Q: What does r2SCAN give for substitutional Mo on the Ti site in amorphous Ti38B25N37 (avg. over sites) (remark: not checked against measurements; a learned potential made the glass; the electronic state varies in some hops; sites were chosen for an easy hop of the host's atom)?
A: The vacancy-mediated migration barrier into an adjacent Ti vacancy is 1.71 eV and the excess activation energy of vacancy-mediated hopping over Ti's own (hop barrier difference less vacancy binding) is 0.72 eV.

Q: What does RPBE on r2SCAN geometries give for Na on Ti's site in amorphous Ti42Si8N50 (mean over sites) (remark: not checked against measurements; a learned potential made the glass; other atoms move most in some hops; some hops don't start from their lowest state; sites were chosen for an easy hop of the host's atom)?
A: The vacancy-mediated migration barrier into an adjacent Ti vacancy is 0.22 eV.

Task: estimate the RPBE on r2SCAN geometries result for substitutional Na on the Ti site in amorphous TiN (avg. over sites) (remark: not checked against measurements; a learned potential made the glass; sites were chosen for an easy hop of the host's atom).
Answer: vacancy-mediated migration barrier into an adjacent Ti vacancy 0.37 eV

Q: What does PBEsol on r2SCAN geometries give for substitutional W on the Ti site in amorphous Ti38B25N37 (avg. over sites) (remark: not checked against measurements; a learned potential made the glass; the electronic state varies in some hops; sites were chosen for an easy hop of the host's atom)?
A: The vacancy-mediated migration barrier into an adjacent Ti vacancy is 2.05 eV and the excess activation energy of vacancy-mediated hopping over Ti's own (hop barrier difference less vacancy binding) is 0.91 eV.

Q: What does r2SCAN give for substitutional Zn on the Ti site in amorphous Ti42C17N41 (avg. over sites) (remark: not checked against measurements; a learned potential made the glass; some hops end in hardly any well; other atoms move most in some hops; sites were chosen for an easy hop of the host's atom)?
A: The vacancy-mediated migration barrier into an adjacent Ti vacancy is 0.41 eV.

Task: estimate the PBEsol on r2SCAN geometries result for substitutional Pd on the Ti site in amorphous TiN (avg. over sites) (remark: not checked against measurements; a learned potential made the glass; some hops end in hardly any well; sites were chosen for an easy hop of the host's atom).
Answer: vacancy-mediated migration barrier into an adjacent Ti vacancy 0.49 eV and excess activation energy of vacancy-mediated hopping over Ti's own (hop barrier difference less vacancy binding) -0.71 eV

Task: estimate the PBEsol on r2SCAN geometries result for substitutional P on the Ti site in amorphous TiN (avg. over sites) (remark: not checked against measurements; a learned potential made the glass; some hops don't start from their lowest state; sites were chosen for an easy hop of the host's atom).
Answer: vacancy-mediated migration barrier into an adjacent Ti vacancy 0.88 eV